{"compound": "Zr_Al at the Σ5 (310)[001] STGB of CsCl-type RhAl", "system": "1 solute atom per 0.84 nm²", "method": "PBEsol", "remark": "not checked against measurements", "effect of solute on work of separation, per solute atom, Rice-Wang (positive = cohesion-enhancing, negative = embrittling), ground-state solute site on either fracture surface [eV]": 0.16}
{"compound": "vapor-phase silylation Pt(acac)2 + SiH2Cl2 → Pt(SiHCl2)(acac) + Hacac", "system": "Hacac: acetylacetone (enol), acac: acetylacetonate", "method": "ωB97M-V//ωB97X-D3(BJ)", "remark": "not checked against measurements; an atom bridges the metal and another atom in the product", "ΔHr(T = 298 K) [kJ mol⁻¹]": 45.5, "ΔG_rxn (100 °C, 1 bar) [kJ mol⁻¹]": 29.7, "ΔG_rxn (200 °C, 1 bar) [kJ mol⁻¹]": 25.4, "ΔG_rxn (300 °C, 1 bar) [kJ mol⁻¹]": 21.2, "ΔG_rxn (400 °C, 1 bar) [kJ mol⁻¹]": 17.0}